Computed values

hexagonal B3BiF12 [P6_3/m, no. 176]; DFT-r2SCAN; number of electrons in occupied 2p states per F atom: 5.5; normalized first moment of the occupied F 2p projected density of states about the VBM: -2.30 eV
cubic Cl6K2S [Fm-3m, no. 225]; r²SCAN+rVV10; number of electrons in occupied 3p states per K atom: 6.0; normalized first moment of the occupied K 3p projected density of states about the VBM: -11.90 eV; number of electrons in occupied 3p states per S atom: 3.2; number of electrons in occupied 3p states per Cl atom: 5.4; normalized first moment of the occupied Cl 3p projected density of states about the VBM: -1.84 eV
orthorhombic Rh2SbSi [Pmn2_1, no. 31]; DFT-r2SCAN; number of electrons in occupied 4d states per Rh atom: 8.4; normalized first moment of the occupied Rh 4d projected density of states about E_F: -3.08 eV; number of electrons in occupied 3p states per Si atom: 2.6; normalized first moment of the occupied Si 3p projected density of states about E_F: -3.93 eV; number of electrons in occupied 5s states per Sb atom: 1.5; normalized first moment of the occupied Sb 5s projected density of states about E_F: -10.37 eV
orthorhombic Ba3In9Pd2 [Immm, no. 71]; DFT-r2SCAN; number of electrons in occupied 5p states per In atom: 2.3; normalized first moment of the occupied In 5p projected density of states about E_F: -2.58 eV
triclinic La2O9Se3 [P-1, no. 2]; DFT-r2SCAN; number of electrons in occupied 5d states per La atom: 1.1; normalized first moment of the occupied La 5d projected density of states about the VBM: -3.10 eV; number of electrons in occupied 4f states per La atom: 0.2; normalized first moment of the occupied La 4f projected density of states about the VBM: -2.01 eV; number of electrons in occupied 4p states per Se atom: 2.1; normalized first moment of the occupied Se 4p projected density of states about the VBM: -4.60 eV
triclinic Ge11P3Si18 [P1, no. 1]; DFT-r2SCAN; number of electrons in occupied 3p states per P atom: 3.6; normalized first moment of the occupied P 3p projected density of states about E_F: -4.93 eV
NbV2Pd8 [C2/m]; DFT-r2SCAN; number of electrons in occupied 4d states per Nb atom: 4.0; normalized first moment of the occupied Nb 4d projected density of states about E_F: -3.05 eV; number of electrons in occupied 3d states per V atom: 3.7; normalized first moment of the occupied V 3d projected density of states about E_F: -1.78 eV; number of electrons in occupied 4d states per Pd atom: 9.2; normalized first moment of the occupied Pd 4d projected density of states about E_F: -3.30 eV
hexagonal NTi3Zn [P6_3/mmc, no. 194]; DFT-r2SCAN; number of electrons in occupied 3d states per Ti atom: 2.9; normalized first moment of the occupied Ti 3d projected density of states about E_F: -1.83 eV; number of electrons in occupied 3d states per Zn atom: 9.9; normalized first moment of the occupied Zn 3d projected density of states about E_F: -6.97 eV; number of electrons in occupied 2p states per N atom: 4.1; normalized first moment of the occupied N 2p projected density of states about E_F: -5.40 eV
tetragonal Au2BaGaSn [I-4m2, no. 119]; DFT-r2SCAN; number of electrons in occupied 4p states per Ga atom: 2.3; normalized first moment of the occupied Ga 4p projected density of states about E_F: -3.05 eV; number of electrons in occupied 5s states per Sn atom: 1.6; normalized first moment of the occupied Sn 5s projected density of states about E_F: -7.28 eV; number of electrons in occupied 5p states per Sn atom: 3.0; normalized first moment of the occupied Sn 5p projected density of states about E_F: -3.07 eV
trigonal Br6CsGaNp [P312, no. 149]; r²SCAN+U; number of electrons in occupied 5f states per Np atom: 3.8; normalized first moment of the occupied Np 5f projected density of states about the VBM: -1.70 eV; number of electrons in occupied 4p states per Br atom: 5.3; normalized first moment of the occupied Br 4p projected density of states about the VBM: -2.03 eV
La6Fe [Pnma]; DFT-r2SCAN; number of electrons in occupied 5d states per La atom: 2.3; normalized first moment of the occupied La 5d projected density of states about E_F: -1.07 eV; number of electrons in occupied 4f states per La atom: 0.1; normalized first moment of the occupied La 4f projected density of states about E_F: -0.86 eV; number of electrons in occupied 3d states per Fe atom: 6.9; normalized first moment of the occupied Fe 3d projected density of states about E_F: -1.60 eV
tetragonal Cl13CsSb4 [I-4, no. 82]; r²SCAN+rVV10; number of electrons in occupied 5p states per Cs atom: 6.0; normalized first moment of the occupied Cs 5p projected density of states about the VBM: -6.17 eV; number of electrons in occupied 5s states per Sb atom: 1.9; normalized first moment of the occupied Sb 5s projected density of states about the VBM: -6.80 eV; number of electrons in occupied 5p states per Sb atom: 2.0; number of electrons in occupied 3p states per Cl atom: 5.4